Computed values

Crystal, Space group, System, Functional, Remark, Result
reaction Ru(EtCp)(dmpd)(g) + 9 CH3OH(g) → Ru(s) + 9 CO(g) + 14 CH4(g), -, "dmpd: 2,4-dimethylpentadienyl", ωB97M-V with measured sublimation enthalpies, this method missed its lab check, reaction enthalpy at 298 K -3.83 eV
wurtzite zinc oxide, P63mc, "complex formed by a Cu atom occupying a Zn lattice site and an In atom occupying a Zn lattice site, most stable geometry for each charge state", HSEsol, not checked against measurements, "relaxation volume (charge 0) 7.5 Å³; slope of the formation energy with tensile biaxial strain in the (001) plane (charge 0) -123 meV/%; slope of the formation energy with tensile strain under uniaxial stress along [100] (charge 0, minimum over orientations) -45 meV/%; slope of the formation energy with tensile strain under uniaxial stress along [100] (charge 0, maximum over orientations) -28 meV/%"
the gas-phase dissociative electron attachment e⁻ + Pt(C2Me2)(CO)2 → Pt(CO)2⁻ + MeC≡CMe, -, C2Me2: 2-butyne, PBE0-D3(BJ)//ωB97X-D3(BJ), not checked against measurements, thermochemical threshold energy at 0 K 0.33 eV
"monolayer of In2SeTe2 adopting the α-In2Se3 structure, layer sequence Te–In–Se–In–Te from top to bottom", -, "geometry optimized from a polar guess, CN 4 metal at the bottom and CN 6 metal at the top", LDA, not checked against measurements, valence band maximum relative to the vacuum above -5.730 eV; conduction band minimum relative to the vacuum above -4.876 eV
SiF adsorbed on Si-terminated HfSi(210) (axes b < c < a), -, -, optB88-vdW//rev-vdW-DF2, "the same calculation in rev-vdW-DF2 missed its lab check; some starts fell apart, so it may be short-lived", "formation energy (against HF(g), SiH4(g) and H2(g)) -1.26 eV"
a free-standing (-111) film of 6 cation layers cut from monoclinic (P21/c) ZrO2, -, "bare, doped with 2 N for O and 1 O vacancy per 44 Å² cell, dopants in the second cation layer", r2SCAN+rVV10, not checked against measurements; includes a move of the O vacancy to the surface, solution energy (taking up NH3 and giving off H2O) 2.766 eV per N; change on doping in the vacuum-level step (face near the dopants minus far face) -0.46 eV
chlorine-covered germanium (110) surface, -, "neutral Te atom on Ge's site, cell cross-section 1.36 nm² parallel to the surface", r2SCAN+rVV10, includes the strain of a crowded layer; the dopant has lost some of that site's bonds, mean length of the Te atom's bonds to the host (in the second atomic layer) 2.66 Å
orthorhombic disilicon dinitride oxide (Si2N2O), Cmc21, "complex formed by a B atom occupying a Si lattice site and a C atom occupying a N lattice site, most stable geometry for each charge state", DD-r2SCAN, the supercell may bias an open shell's anisotropy; not checked against measurements, "lowest principal value of the elastic dipole (positive if it expands the crystal) (charge -1, Fermi level at the valence band top) -3.2 eV; middle principal value of the elastic dipole (positive if it expands the crystal) (charge -1, Fermi level at the valence band top) -1.3 eV; highest principal value of the elastic dipole (positive if it expands the crystal) (charge -1, Fermi level at the valence band top) 0.9 eV"
orthorhombic dimolybdenum carbide (Mo2C), Pbcn, "Zr atom occupying a Mo lattice site, rich limits from the elemental reference phases or the onset of spontaneous vacancy formation, neglecting secondary compound phases", RPBE on r2SCAN geometries, not checked against measurements, "solution energy (Mo-rich, Zr from bulk Zr) -0.79 eV; solution energy (C-rich, Zr from bulk Zr) -1.06 eV"
Al6Re, Cmcm, 0.2 at.% excess Re, RPBE + transition-state theory with r2SCAN vibrations, the same calculation in r2SCAN missed its lab check on diffusion in compounds; a lower path may exist, Arrhenius activation energy at 300 °C of the net-transport (not tracer) diffusivity of Al (along a) 1.57 eV; log10 of the net-transport (not tracer) diffusivity of Al in cm²/s at 100 °C (along a) -24.2; log10 of the net-transport (not tracer) diffusivity of Al in cm²/s at 300 °C (along a) -16.8; log10 of the net-transport (not tracer) diffusivity of Al in cm²/s at 400 °C (along a) -14.7
the reaction CCHCHCHC* → CHCHC* + CHC* on Al/Cu-terminated θ-CuAl2(101), -, -, optB88-vdW//rev-vdW-DF2, "the same calculation in rev-vdW-DF2 missed its lab check; the barrier may be too low, as DFT didn't follow the whole path", activation barrier from the adsorbed reactant 1.25 eV
corundum (aluminum oxide), -, "complex formed by a Ca atom occupying an Al lattice site and a Si atom occupying an Al lattice site, charge -2, C1 symmetry, local vibrational mode: the only one, mainly a stretch of O-Si", PBEsol at r2SCAN's lattice, "its lab check passed, but had no case like this", harmonic wavenumber 913 cm-1
non-crystalline In–Ga–Zn oxide with [In]:[Ga]:[Zn] = 3:1:1, -, "O atom (bonded to 2 In, 1 Ga and 1 Zn; 3.16 Å from the defect) at an O vacancy (charge +2; the missing O was bonded to 2 In and 2 Zn; nearest metals Zn at 2.2 Å, In at 2.5 Å, Zn at 2.6 Å, In at 2.7 Å and Zn at 3.6 Å)", HSE06 on r2SCAN geometries, such values missed their lab check; a learned potential made the glass, quadrupole coupling C_Q of ¹⁷O 2.92 MHz
non-crystalline In–Ga–Zn oxide with [In]:[Ga]:[Zn] = 10:1:1, -, "In atom (neighbours O at 2.08, 2.12, 2.13 and 2.25 Å; H at 1.76 Å; nearest metal In at 3.14 Å; 1.76 Å from the defect) at an O vacancy holding one H (charge +1; as H on metal; the missing O was bonded to 2 In and 1 Ga; nearest metals In at 1.8 Å, In at 2.2 Å, Ga at 2.8 Å, In at 3.2 Å and In at 3.6 Å)", LAK on r2SCAN geometries, "such values missed their lab check, which had only other elements; a learned potential made the glass", quadrupole coupling C_Q of ¹¹⁵In -276 MHz; field-gradient asymmetry η 0.63
non-crystalline In–Ga–Zn oxide with [In]:[Ga]:[Zn] = 3:2:1, -, "O atom (bonded to 3 In and 1 Zn; 3.34 Å from the defect) at an O vacancy holding one H (charge -1; as H on metal; the missing O was bonded to 1 In, 1 Ga and 2 Zn; nearest metals Ga at 1.8 Å, Zn at 2.1 Å, In at 2.4 Å, Zn at 2.7 Å and Ga at 3.2 Å)", LAK on r2SCAN geometries, "such values missed their lab check; a learned potential made the glass; it may ionize in a larger cell; metals trap two of the electrons, and in HSE06 such forms are almost never as stable as charge +1", quadrupole coupling C_Q of ¹⁷O -1.54 MHz
Ga_Hf defect near the interface between amorphous HfO2 and the amorphous InGa3Zn2O8 beneath it, -, "at a depth of 1.5 Å in amorphous HfO2 from interface 2, 6-fold coordinated by O", TASK, one site in one model; a metastable level in HSE06; includes a wider rearrangement of the stack; involves a charge at which the stack's own anions bond to each other; the same calculation in HSE06 missed its lab check, transition level above valence band of amorphous InGa3Zn2O8 (+1/0) 0.07 eV
H2O(ads) on Br-precovered Mo(321) with an Br areal density of 6.3 × 10^14 cm⁻², -, 1.11 nm² of surface per periodic cell, rev-vdW-DF2, this method missed its lab check on clean surfaces, adsorption energy (negative if bound) -0.60 eV; change in adsorption energy from the clean surface (positive if weaker) 0.25 eV
In_Hf defect near the interface between amorphous HfO2 and the amorphous In3GaZn2O8 beneath it, -, "at a depth of 2.1 Å in amorphous HfO2 from interface 2, 7-fold coordinated by O", r²SCAN, one site in one model; involves a charge at which the stack's own anions bond to each other; the same calculation in HSE06 missed its lab check, effective correlation energy U (charge 0) -0.44 eV
amorphous Ga-Zn mixed oxide with a molar Ga-to-Zn ratio of 5:1, -, "H atom (neighbours Ga at 1.68 Å (which has 4 O), Zn at 1.76 Å (4 O); nearest O at 2.43 and 2.51 Å) at an O vacancy with one H 2.3 Å away (charge 0; as H on metal; the missing O was bonded to 3 Ga; the metals nearest to the vacant site are Ga at 1.8 Å, Ga at 2.0 Å, Ga at 2.2 Å, Ga at 3.1 Å and Zn at 3.4 Å)", LAK on r2SCAN geometries, a learned potential made the glass; this form is never the stable one in HSE06, net s spin on the atom (in its PAW sphere) 0.013 electrons
amorphous In-Ga mixed oxide with a molar In-to-Ga ratio of 1:2, -, "O atom (bonded to 1 In and 2 Ga at 1.86 to 2.25 Å), defect-free, melt-quenched sample 6", r²SCAN, such values missed their lab check; a learned potential made the glass, quadrupole coupling C_Q of ¹⁷O 6.01 MHz; field-gradient asymmetry η 0.20
amorphous In-Ga-Zn oxide (In:Ga:Zn = 2:3:1), -, "O atom (of a hydroxyl; neighbours Ga at 1.88 Å (which has 4 O), In at 2.15 Å (6 O); H at 0.988 Å; 0.99 Å from the defect) at interstitial H (charge +1; as a hydroxyl; nearest metals Ga at 2.4 Å, In at 2.5 Å, Ga at 2.5 Å, Ga at 2.8 Å and Ga at 3.0 Å)", r²SCAN, "such values missed their lab check; a learned potential made the glass; includes a lasting rearrangement of the glass; the sign means little, as η is near 1", quadrupole coupling C_Q of ¹⁷O -5.26 MHz; field-gradient asymmetry η 0.95
cubic trinickel silicide (Ni3Si), Pm-3m, Sc atom occupying a Ni lattice site, RPBE on r2SCAN geometries, not checked against measurements, solution energy (against bulk Sc and bulk Ni) 0.34 eV
Si-Br cleavage reaction between the HF2⁻ anion and halogen-etched silicon in aqueous media (cluster model: Si(SiH3)3-Br), -, "3 additional explicit H₂O, etchant at 1 mol L⁻¹, associative reaction path", ωB97M-V/SMD//B3LYP-D4, "this method missed its lab check; no saddle was found, so a constrained structure stands in for it", "Gibbs energy of the first transition state relative to the separated reactants (Si-F forms, 25 °C) 16.5 kJ/mol; Gibbs energy of the second transition state relative to the separated reactants (Si-Br breaks, 25 °C) -23.5 kJ/mol"
amorphous In-Ga mixed oxide with a molar In-to-Ga ratio of 2:1, -, "13 O atoms (those within 4 Å of the defect) at an O vacancy (charge +2; the missing O was bonded to 4 In; nearest metals In at 2.2 Å, In at 2.3 Å, In at 2.3 Å, In at 2.5 Å and In at 3.6 Å)", r²SCAN, "not checked against measurements; a learned potential made the glass; without the cell's charged background, about 0.2 eV higher per unit of positive charge", mean initial-state O 1s binding-energy shift (relative to the same atoms without the defect) 0.31 eV